Computed values

Q: What does PBEsol+D3(BJ) give for a (101̄0)-oriented Ca₂PbF₆ surface in P3̄m1 (6.8 Å slab)?
A: The EA is 1.92 eV.

Task: estimate the GGA-PBE result for GaCo₂As in P2₁.
Answer: a-axis length 4.638 Å, lattice constant b 4.623 Å, unit-cell parameter c 4.711 Å, crystallographic density D_x 8.641 g/cc, mean nearest-neighbor separation 2.345 Å and conventional-cell β 92.86 deg